DFT results

formula	space group	method	remark	E_f [eV atom⁻¹]
MgLaCuP2	P3m1	mBEEF	doubtful: it includes the strain energy of another functional's geometry	-1.02